DFT results

## CO2 adsorbed on CO-precovered Mo(110) with 7.1 CO per nm², supercell area of 1.12 nm²
RPBE//rev-vdW-DF2 results
remark: the same calculation in rev-vdW-DF2 missed its lab check on clean surfaces
adsorption energy (negative if bound): 0.06 eV
change in adsorption energy from the clean surface (positive if weaker): 0.64 eV

## Ta(NMe2)5 adsorbed on a free monolayer of WSe2, 0.66 intact molecules per nm²
RPBE-D3//r2SCAN+rVV10 results
remark: not checked against measurements
adsorption energy (negative if bound): -0.93 eV

## RuO4 on pristine rutile-type TiO2(110), 0.87 intact molecules per nm²
HSE06-D3//r2SCAN+rVV10 results
remark: not checked against measurements; depends on the slab's thickness
adsorption energy (negative if bound): -1.03 eV

## ZrCp(NMe2)3 adsorbed on 4H-SiC(0001), with one OH on each top Si atom, coverage 1.02 per nm², intact
HSE06-D3//r2SCAN+rVV10 results
remark: not checked against measurements; an idealized termination
adsorption energy (negative if bound): -0.82 eV

## TiI4 on the bare copper (111) surface, 1.14 intact molecules per nm²
rev-vdW-DF2 results
remark: the same calculation in r2SCAN+rVV10 missed its lab check
adsorption energy (negative if bound): -2.38 eV

## SiBr4 adsorbed on the Si-terminated Mo5Si3(110) surface
RPBE//rev-vdW-DF2 results
remark: the same calculation in rev-vdW-DF2 missed its lab check
adsorption energy (negative if bound): 0.28 eV
formation energy (against HBr(g), SiH4(g) and H2(g)): -2.35 eV

## OH adsorbed on dried amorphous SiO2, with strained, exposed Si and 1.4 free OH per nm², coverage 0.69 per nm², intact
HSE06-D3//r2SCAN+rVV10 results
remark: the same calculation in r2SCAN+rVV10 missed its lab check; one small patch, and a learned potential made the glass; the surface is metastable, as it has a lower form
adsorption energy (negative if bound): -1.66 eV

## Ta(NMe2)5 adsorbed on a free monolayer of MoS2, 0.72 intact molecules per nm²
rev-vdW-DF2//r2SCAN+rVV10 results
remark: not checked against measurements
adsorption energy (negative if bound): -0.77 eV

## NF3 adsorbate on a bare α-Al2O3(0001) slab, 0.73 intact molecules per nm²
rev-vdW-DF2//r2SCAN+rVV10 results
remark: not checked against measurements; at best metastable, as a reacted form is lower in r2SCAN+rVV10
adsorption energy (negative if bound): -0.46 eV

## Ti(OMe)4 adsorbed on Si(111), with one H on each top Si atom, coverage 0.87 per nm², intact
ωB97M-V//r2SCAN+rVV10 results
remark: not checked against measurements; counts from the monomer, though the vapour can be largely dimers
adsorption energy (negative if bound): -0.54 eV

## SiF4 adsorbed on Mo/Si-terminated tetragonal MoSi2(110)
optB88-vdW//rev-vdW-DF2 results
remark: the same calculation in rev-vdW-DF2 missed its lab check
adsorption energy (negative if bound): -0.35 eV
formation energy (against HF(g), SiH4(g) and H2(g)): -5.71 eV

## MoOCl4 on clean RuO2(110), 0.85 intact molecules per nm²
vdW-DF2 results
remark: the same calculation in r2SCAN+rVV10 missed its lab check; at best metastable, as a reacted form is lower in r2SCAN+rVV10
adsorption energy (negative if bound): -1.95 eV

## atomic H adsorbed on bare GaAs(110), coverage 0.74 per nm²
ωB97M-V//r2SCAN+rVV10 results
remark: the same calculation in r2SCAN+rVV10 missed its lab check
adsorption energy (negative if bound): -1.56 eV
adsorption energy (against half a free H2 molecule): 0.79 eV

## SiH3(NEt2) adsorbed on bare CoSi2(111), ending in a Si-Co-Si trilayer, 0.91 intact molecules per nm²
rev-vdW-DF2 results
remark: not checked against measurements; at best metastable, as a reacted form is lower in r2SCAN+rVV10
adsorption energy (negative if bound): -0.93 eV

## SiH4 on amorphous Si2N2O with 1.7 NH2/nm², 3.4 OH/nm² and 3.4 NH/nm², 0.85 intact molecules per nm²
RPBE-D3//r2SCAN+rVV10 results
remark: not checked against measurements; one small patch, and a learned potential made the glass; the surface is metastable, as it has a lower form
adsorption energy (negative if bound): -0.27 eV

## CH3CH(CH3)OH adsorbate on (021)-oriented C49 TiSi2 terminated by its Si plane (lattice constants a < c < b)
RPBE//rev-vdW-DF2 results
remark: the same calculation in rev-vdW-DF2 missed its lab check
adsorption energy (negative if bound): -0.04 eV
formation energy (against CH4(g), H2O(g) and H2(g)): 2.55 eV

## Hf(NMe2)4 adsorbed on bare hexagonal La2O3(0001), 0.83 intact molecules per nm²
ωB97M-V//r2SCAN+rVV10 results
remark: not checked against measurements
adsorption energy (negative if bound): -2.80 eV

## Al(NMe2)3 adsorbed on Ru(0001), with a quarter layer of O in hcp hollows (2×2), 0.99 intact molecules per nm²
r2SCAN+rVV10 results
remark: not checked against measurements; counts from the monomer, though the vapour can be largely dimers
adsorption energy (negative if bound): -3.31 eV

## N2H4 on Ir(111) with 7.8 preadsorbed F atoms per nm², supercell area of 1.03 nm²
r2SCAN+rVV10//rev-vdW-DF2 results
remark: the same calculation in rev-vdW-DF2 missed its lab check on clean surfaces
adsorption energy (negative if bound): -4.21 eV
change in adsorption energy from the clean surface (positive if weaker): -2.21 eV

## HfCl4 on clean NiSi(010) (Pnma setting, b the shortest axis), 0.89 intact molecules per nm²
r2SCAN+rVV10 in VASP results
remark: not checked against measurements; the thin slab distorts; the surface is metastable, as it has a lower form
adsorption energy (negative if bound): -2.10 eV

## H2 adsorbed on bare MgO(100), coverage 0.71 per nm², intact
rev-vdW-DF2//r2SCAN+rVV10 results
adsorption energy (negative if bound): -0.05 eV

## adsorbed I atom on TiN(100) with mixed N–Ti termination
optB88-vdW//rev-vdW-DF2 results
remark: the same calculation in rev-vdW-DF2 missed its lab check
adsorption energy (negative if bound): -3.05 eV
formation energy (against HI(g) and H2(g)): -1.97 eV

## SiBr3CH3 adsorbed on Si-terminated NbSi2(10-12)
RPBE//rev-vdW-DF2 results
remark: the same calculation in rev-vdW-DF2 missed its lab check
adsorption energy (negative if bound): 0.37 eV
formation energy (against CH4(g), SiH4(g), HBr(g) and H2(g)): -1.49 eV

## SiMe3(NEt2) adsorbed on hydroxylated monoclinic ZrO2(-111), with 4.5 bridging OH per nm², 0.75 intact molecules per nm²
RPBE-D3//r2SCAN+rVV10 results
remark: not checked against measurements
adsorption energy (negative if bound): -0.96 eV

## Al/Ir-terminated IrAl(110) with adsorbed cyclo-C(CH2CH3)CH2CH2CH2CH
RPBE//rev-vdW-DF2 results
remark: the same calculation in rev-vdW-DF2 missed its lab check
adsorption energy (negative if bound): 0.20 eV
formation energy (against CH4(g) and H2(g)): 7.00 eV

## SiMeCl3 adsorbed on hydroxylated monoclinic HfO2(-111), with 2.3 terminal OH and 2.3 bridging OH per nm², 0.76 intact molecules per nm²
HSE06-D3//r2SCAN+rVV10 results
remark: not checked against measurements; at best metastable, as a reacted form is lower in r2SCAN+rVV10
adsorption energy (negative if bound): -1.50 eV

## NH3 on the unpassivated (111) face of bixbyite-phase In2O3, 0.56 intact molecules per nm²
ωB97M-V//r2SCAN+rVV10 results
adsorption energy (negative if bound): -1.07 eV

## SiHCl3 adsorbed on CsCl-type RuSi(110) with Ru/Si termination
r2SCAN+rVV10//rev-vdW-DF2 results
remark: the same calculation in rev-vdW-DF2 missed its lab check; some starts fell apart, so it may be short-lived
adsorption energy (negative if bound): -0.52 eV
formation energy (against HCl(g), SiH4(g) and H2(g)): -3.06 eV

## CF3 adsorbed on bare Co(0001), coverage 1.19 per nm², intact
rev-vdW-DF2 results
remark: the same calculation in r2SCAN+rVV10 missed its lab check
adsorption energy (negative if bound): -1.97 eV

## BuPO3H2 adsorbed on bare β-Mo2N(001), 0.69 intact molecules per nm²
r2SCAN+rVV10 results
remark: this method missed its lab check; partly dissociated, with a bond stretched by over 18%; the surface is metastable, as it has a lower form; at best metastable, as a reacted form is lower in r2SCAN+rVV10
adsorption energy (negative if bound): -2.86 eV

## EtSH adsorbed on Ge(100)-(2×1), with one Cl on each dimer atom, 0.78 intact molecules per nm²
rev-vdW-DF2//r2SCAN+rVV10 results
remark: not checked against measurements
adsorption energy (negative if bound): -0.25 eV

## ZnEt2 adsorbed on hydroxylated β-Ga2O3(010), with 5.8 terminal OH and 5.8 bridging OH per nm², coverage 0.73 per nm², intact
rev-vdW-DF2//r2SCAN+rVV10 results
remark: not checked against measurements
adsorption energy (negative if bound): -0.71 eV